HfPtNiZn [I-4m2], (100) surface, 4.0 Å film by r2SCAN => DOS near E_F (about ±0.2 eV) 0.407 states/eV per atom
NaPt3O4 [Pm-3n], Pd substituting for Pt, 1 in 12 by LDA => DOS near E_F (about ±0.4 eV) 0.302 states/eV per atom